Within PBEsol, HfO2 (polar orthorhombic Pca2₁) doped with Gd on 12.5% of the cation sublattice and charge-balanced by vacancies on 3.12% of O sites (coherently strained (111) film, +2% biaxial, disorder represented by one Hf28Gd4O62 quasirandom cell, single ferroelectric domain, 1-axis long, 3-axis parallel to the fluorite-referenced polarization) (remark: not checked against measurements; functionals disagree widely) is found to have a piezoelectric modulus d33,f of a laterally clamped film along the surface normal of 9.38 pm/V.
Within r2SCAN+rVV10, polar orthorhombic (space group No. 29, Pca2_1) HfO2 containing Mo on 12.5% of cation sites and compensating cation-site vacancies on 6.25% of cation sites (σ = 0, Hf26Mo4O64 SQS (one configuration), monodomain, direction 1 = longest axis, direction 3 = +P defined from the fluorite structure) (remark: not checked against measurements; functionals disagree widely) is found to have a thin-film piezoelectric coefficient d33,f along c, substrate-clamped of -5.92 pm/V.
wurtzite ZnO with Be on 8.33% of the cation sites ((0001) film at +1% biaxial strain, one quasi-random Zn44Be4O48 cell, single domain) was studied in LDA (remark: the same calculation in r2SCAN+rVV10 missed its lab check), where its piezoelectric modulus d33,f of a laterally clamped film along the surface normal equals 6.13 pm/V.
La-doped wurtzite AlN with La on 16.7% of cation sites ((0001) growth plane, -3% biaxial strain, one quasi-random Al40La8N48 simulation cell, free of domain walls) was studied in r2SCAN+rVV10 (remark: this method missed its lab check), where its piezoelectric modulus d33,f of a laterally clamped film along the surface normal equals 2.15 pm/V.
Within PBEsol, Hf0.5Zr0.5O2 (polar orthorhombic Pca2₁) doped with Ba on 6.25% of the cation sublattice and charge-balanced by vacancies on 3.12% of O sites (coherently strained (111) film, -2% biaxial, disorder represented by one Hf15Zr15Ba2O62 quasirandom cell, single ferroelectric domain, 1-axis long, 3-axis parallel to the fluorite-referenced polarization) (remark: not checked against measurements) is found to have a piezoelectric modulus d33,f of a laterally clamped film along the surface normal of -18.96 pm/V.
Within PBEsol, orthorhombic Pca2_1 Hf0.5Zr0.5O2 with Al and Ge on 6.25% and 3.12% of the cation sites and compensating V_O on 1.56% of the O sites (σ = 0, Zr15Hf14Al2GeO63 SQS (one configuration), monodomain, direction 1 = longest axis, direction 3 = +P defined from the fluorite structure) (remark: not checked against measurements) is found to have a thin-film piezoelectric coefficient d33,f along c, substrate-clamped of -4.45 pm/V.
Within PBEsol, polar orthorhombic (Pca21) HfO2 with Y on 6.25% of the cation sites and compensating vacancies on 1.56% of the O sites ((111) film at -3% biaxial strain, one quasi-random Hf30Y2O63 cell, single domain, axis 1 the long one and 3 along the polarization as counted from fluorite) (remark: not checked against measurements) is found to have a piezoelectric modulus d33,f of a laterally clamped film along the surface normal of -3.78 pm/V.
Within PBEsol, orthorhombic Pca2_1 Hf0.5Zr0.5O2 with Al and Si on 6.25% and 3.12% of the cation sites and compensating V_O on 1.56% of the O sites (σ = 0, Zr15Hf14Al2SiO63 SQS (one configuration), monodomain, direction 1 = longest axis, direction 3 = +P defined from the fluorite structure) (remark: not checked against measurements) is found to have a thin-film piezoelectric coefficient d33,f along c, substrate-clamped of -5.26 pm/V.